Calculated properties

crystal  case  method  remark  result
P substituting for Co at the coincidence interface of Si-terminated CoSi2(111) with β-Si3N4(0001)  substituting on the most open Co site, one solute atom per 0.49 nm², matched at 4:1 surface cells, rotated by 0°, Si3N4 strained by -1.2% and -1.2%  r²SCAN  not checked against measurements; an idealized interface, with no sites tried inside the Si3N4  segregation energy from substitutional solution in the CoSi2 bulk (negative when the solute is bound) -0.77 eV
amorphous InGaZnO4 with 6.9 OH per nm²  I atom (bonded to Si; accepting 2 H bonds from O) of intact adsorbed SiH2I2, coverage 0.86 per nm²  r2SCAN on r2SCAN+rVV10 geometries  one small patch, and a learned potential made the glass; the surface is metastable, as it has a lower form; at best metastable, as a reacted form is lower  initial-state Bader charge of I (no core hole) -0.59 e; final-state partial charge on I from Bader analysis, including the charge of the core hole 0.09 e; number of electrons gained by the adsorbate on core-hole formation from Bader analysis, which overestimates the charge transfer 0.15